Calculated properties

Calculations on a single adsorbed copper atom on (0001)-oriented ruthenium strained 1.5% in biaxial tension with RPBE (remark: the same calculation in r2SCAN+rVV10 missed its lab check on metal adatoms) yield an adsorption energy from the free atom (negative if bound) of -2.808 eV. With ωB97M-V//ωB97X-D3(BJ), we obtain for CHI → CI + H (gas phase) (remark: not checked against measurements; a ground state's spin is unsure) a bond dissociation energy at 0 K of 3.52 eV. Calculations on the reaction IrH(PF3)(g) + e⁻ → IrH⁺(g) + PF3(g) + 2e⁻ with CCSD(T)//ωB97X-D3(BJ) (remark: not checked against measurements; includes a large, rough spin-orbit shift) yield a thermochemical threshold energy at 0 K of 11.18 eV. With r2SCAN+rVV10, we obtain for interstitial chromium within the layer of free-standing single-layer 2H-MoSe2 (remark: the same atoms are lower as another defect; not checked against measurements) a binding energy of the free neutral atom to the sheet (positive if bound) of 0.31 eV.